{"formula": "InGaZnO4 (amorphous, low density, 4.75 g/cm³)", "case": "O atom (neighbours Ga at 1.83 Å (which has 4 O), Zn at 1.86 Å (3 O), Ga at 1.92 Å (3 O); 2.27 Å from the defect) at an O vacancy (charge 0; the missing O was bonded to 1 In, 1 Ga and 1 Zn; nearest metals Ga at 1.5 Å, In at 1.9 Å, Zn at 2.2 Å, Ga at 3.3 Å and Ga at 3.4 Å)", "xc": "HSE06 on r2SCAN geometries", "remark": "such values missed their lab check; a learned potential made the glass", "¹⁷O QCC (C_Q) [MHz]": 3.94, "asymmetry parameter η of the electric field gradient tensor": 0.73}